Computed values

Formula & System & Method & Energy of the slab's lowest unoccupied state relative to the vacuum level after reaction and removal of any gas-phase product [eV] \\
\hline
SiO₂(101) (α-cristobalite, 4.9 single silanols/nm²) & reaction O-H* + Ti(C5Me5)(OMe)3 → O-Ti(C5Me5)(OMe)2* + MeOH (first ligand exchange), 1.63 nm² cell & HSE06-D3(BJ)//r2SCAN+rVV10 & -1.29 \\